First-principles data

Formula; Space group; System; Functional; Remark; Result
clean bixbyite Y2O3(111); -; reaction Y(tfac)* + Htfac(g) → Y(tfac)2* + H* (on O) (tfac = trifluoroacetylacetonate) at a top Y atom (originally bonded to 5 O), 1.94 nm² cell; rev-vdW-DF2//r2SCAN+rVV10; "not checked against measurements; a state may be metastable"; reaction energy of the ligand's uptake -1.83 eV
(0001)-oriented AlN (uppermost Al sites ¾ NH2, ¼ NH3) with N-bound MoF5 left by HF elimination between MoF6 and a surface N-H group; -; H2 adsorbed, 1.00 nm² cell; r2SCAN+rVV10; "not checked against measurements; the polar slab has an unscreened field; the precursor's own reaction is doubtful; the reference surface relaxed to a lower form"; molecular adsorption energy (negative if bound) -0.09 eV
indium zinc oxide (amorphous, 1 In per 3 Zn); -; "Zn atom (bonded to 4 O; 3.97 Å from the defect) at interstitial H (charge -1; as H on metal; nearest metals Zn at 1.6 Å, Zn at 1.8 Å, Zn at 1.8 Å, Zn at 2.5 Å and Zn at 3.3 Å)"; DFT-r2SCAN; "not checked against measurements; a learned potential made the glass; usually not the lowest form at this charge; without the cell's charged background, about 0.2 eV higher per unit of positive charge; with the core hole its sign may differ"; "initial-state Zn 1s binding-energy shift (relative to its element's mean in the defect-free film) 0.19 eV; initial-state Zn 1s binding-energy shift (relative to the same atom without the defect) 0.03 eV"
ruthenium (11-20) surface (hcp) with one oxygen adatom in each surface cell; -; 80 Å² surface cell; DFT-r2SCAN; not checked against measurements; "fraction of reflected electrons that keep their in-plane wavevector 0.68; fraction of electrons reflected into another band 0.48"
hydroxylated wurtzite ZnO(0001), with 5.6 bridging OH per nm²; -; "C atom (in C4H10Ga; bonded to 3 H and C; one of 2 alike) of the adsorbed product of the step O-H* + GaEt3 → O-GaEt2* + C2H6, coverage 0.92 per nm²"; r2SCAN ΔSCF on r2SCAN+rVV10 geometries; "its lab check passed, but had no case like this; the slab has an unscreened polarization field; the slab's own field lowers the top's lines by roughly 0.2 eV against the substrate's; the product may have lower forms"; core-level C 1s binding energy (from the vacuum level of the adsorbate-free surface, calibrated to one measured line) 288.05 eV
AlMe2Cl adsorbed on bare β-Si3N4(10-10); -; coverage 0.76 per nm², reacted: split into AlCH3 (on N), CH3 (on Si) and Cl (on Si), 1 Al-C and 1 Al-Cl bonds opened; r2SCAN+rVV10; -; "net Bader charge on the adsorbate's original atoms 0.20 e; vacuum level shift on adsorption -0.54 eV"
5-layer stack of MoS2 in AbA BcB CbC AcA CbC stacking; -; sites lettered from the bottom, anions in capitals; rev-vdW-DF2 with spin-orbit coupling; not checked against measurements; "valence band maximum relative to the vacuum above (at Γ) -5.549 eV; share of the valence band maximum on layer 1 from the bottom 6 %; share of the valence band maximum on layer 2 from the bottom 28 %; share of the valence band maximum on layer 3 from the bottom 39 %; share of the valence band maximum on layer 4 from the bottom 22 %; share of the valence band maximum on layer 5 from the bottom 5 %"
gas-phase dissociation PtHMe3⁻ → PtHMe2 + CH3⁻; -; -; ωB97M-V//ωB97X-D3(BJ); not checked against measurements; dissociation energy at 0 K 3.35 eV
periclase (MgO); -; Cu substituting for Mg; DFT-HSE06; this method missed its lab check on levels; emission width at 300 K (hole capture at charge -1) 0.78 eV
dried amorphous SiO2 surface with strained, exposed Si and a free OH density of 1.4 nm⁻²; -; "surface O atom (bonded to Si, and to In of the adsorbate; 0.8 Å below the adsorbate-free surface's top heavy atom) beside reacted InMe3 (split into C2H6In (on O) and CH3 (on Si)), coverage 0.69 per nm²"; PBEsol ΔSCF on r2SCAN+rVV10 geometries; "its lab check passed, but had no case like this; one small patch, and a learned potential made the glass; the surface is metastable, as it has a lower form; other products may be lower"; "core-level O 1s binding energy (from the vacuum level of the adsorbate-free surface, calibrated to one measured line) 536.14 eV; core-level O 1s binding-energy shift (relative to the substrate's own line) -2.04 eV"
gas-phase ion-pair process e⁻ + AlH2(NH2) → AlH2⁺ + NH2⁻ + e⁻; -; -; ωB97M-V//ωB97X-D3(BJ); not checked against measurements; thermochemical threshold energy at 0 K 11.02 eV
the gas-phase dissociation GeF2⁺ → GeF + F⁺; -; -; ωB97M-V//ωB97X-D3(BJ); not checked against measurements; dissociation energy at 0 K 11.53 eV
gaseous SMe; -; name: methanethiyl radical; PBE0-D3(BJ)//ωB97X-D3(BJ); -; adiabatic ionization energy 9.12 eV
the reaction RhCl(PF3)2(g) + 1/3 Al(CH3)3(g) → Rh(s) + 1/3 AlCl3(g) + 2 PF3(g) + 1/2 C2H6(g); -; -; optB88-vdW//rev-vdW-DF2; this method missed its lab check, putting depositions too far uphill; "electronic reaction energy -1.41 eV; reaction free energy with each gas at 1 bar (200 °C) -2.39 eV; reaction free energy with each gas at 1 bar (300 °C) -2.58 eV; reaction free energy with each gas at 1 bar (400 °C) -2.76 eV"
P21/c monoclinic phase of Hf0.5Zr0.5O2 with La dopants at 6.25% of cation sites and charge-neutralizing O vacancies at 1.56% of sites; -; clamped to the polar phase's (111) plane at +3% biaxial strain, in its own lowest orientation, one quasi-random Hf15Zr15La2O63 cell; DFT (LDA); not checked against measurements; "mean static permittivity (at fixed strain) 20.4; static permittivity normal to the film (at fixed strain, with its long axis at about 55° to the film's normal, its twofold axis at about 55° to the film's normal and the normal within its obtuse angle) 20.3; mean optical permittivity 5.25; lowest principal static permittivity (at fixed strain) 17.2; middle principal static permittivity (at fixed strain) 21.0; highest principal static permittivity (at fixed strain) 23.1"
electron-attachment-induced fragmentation of vapor-phase TiF2(OH) into TiF(OH)⁻ and neutral F; -; -; PBE0-D3(BJ)//ωB97X-D3(BJ); not checked against measurements; thermochemical threshold energy at 0 K 5.67 eV
gas-phase reaction Mn(MeCp)2 → Mn(MeCp) + MeCp; -; -; a collision-limit estimate on r2SCAN-D4//PBE0-D3(BJ); "not checked against measurements; a ground state's spin is unsure"; "log10 of an upper bound on the high-pressure rate constant in s⁻¹ (200 °C) -9.9; log10 of an upper bound on the high-pressure rate constant in s⁻¹ (300 °C) -4.3; log10 of an upper bound on the high-pressure rate constant in s⁻¹ (400 °C) -0.4"
Ti2CN; I4_1/amd; Ru substituting for Ti, an ordered alloy; DFT-r2SCAN; not checked against measurements; solution energy (against bulk Ru and bulk Ti) 4.15 eV
gas-phase dissociative ionization e⁻ + Si(iBu)F3 → Si(iBu)F2 + F⁺ + 2 e⁻; -; -; B2GP-PLYP-D3(BJ)//ωB97X-D3(BJ); not checked against measurements; thermochemical threshold energy at 0 K 24.36 eV
zircon (ZrSiO4); -; Si vacancy, charge -3, spin 1/2, about Cs symmetry, nucleus: Zr with 8 O at 1.98 to 2.41 Å, 2.15 Å from the atom with the most spin; PBEsol on HSE06 geometries; "this charge is never the stable one; the isotropic part lacks core polarization"; axial ⁹¹Zr hyperfine coupling b (A∥ = a + 2b) -2.10 MHz
cleavage of hydrogen from surface-bound CH3CH2CH2, with CH3CHCH2 and H both staying adsorbed, on CoSi2(111) terminated by silicon; -; -; optB88-vdW//rev-vdW-DF2; not checked against measurements; reaction energy (each species adsorbed separately) 0.69 eV
HfF4(100) surface; -; reaction Hf(acac)3* + F* → Hf vacancy + HfF(acac)3(g) at a top Hf atom (originally bonded to 6 F), 1.52 nm² cell; r2SCAN+rVV10; "not checked against measurements; a state may be metastable"; desorption energy of the etch product 4.20 eV
InGaZnO4 (amorphous); -; "Ga atom (bonded to 4 O; 3.89 Å from the defect) at an O vacancy (charge 0; the missing O was bonded to 2 In and 1 Ga; nearest metals In at 1.9 Å, In at 1.9 Å, Ga at 3.0 Å, In at 3.1 Å and Ga at 3.5 Å)"; DFT-r2SCAN; "such values missed their lab check; a learned potential made the glass"; "quadrupole coupling C_Q of ⁷¹Ga 15.4 MHz; field-gradient asymmetry η 0.80"
amorphous Ga2O3; -; "O atom (bonded to 3 Ga; 3.18 Å from the defect) at interstitial H (charge +1; as a hydroxyl; nearest metals Ga at 2.4 Å, Ga at 2.6 Å, Ga at 2.6 Å, Ga at 3.1 Å and Ga at 3.4 Å)"; DFT-r2SCAN; "such values missed their lab check; a learned potential made the glass; includes a lasting rearrangement of the glass"; "quadrupole coupling C_Q of ¹⁷O 5.18 MHz; field-gradient asymmetry η 0.45"